{"formula": "SiOCH modeled as methylated amorphous SiO2 with 2.8 Si-CH3 and 1.4 OH groups per nm², following O-H* + MoOF4 → O-MoOF3* + HF", "case": "reaction MoOF3* + H2 → MoHF3(OH)*, 1.45 nm² surface unit cell, gas-phase pressure of 10 Pa", "xc": "transition-state theory on optB88-vdW//r²SCAN+rVV10", "remark": "not checked against measurements; one patch of a glass that a learned potential made; the adsorbed and transition states count from slightly different forms of the surface; the product can fall back, so it assumes a further step that takes 1 s; the reference surface relaxed to a lower form; the slab may have a lower form; with estimated vibrations", "log10(net TOF / s⁻¹) at 150 °C, without competing reactions": -25.6, "log10(net TOF / s⁻¹) at 250 °C, without competing reactions": -22.9, "log10(net TOF / s⁻¹) at 350 °C, without competing reactions": -21.1, "log10(net TOF / s⁻¹) at 450 °C, without competing reactions": -19.8}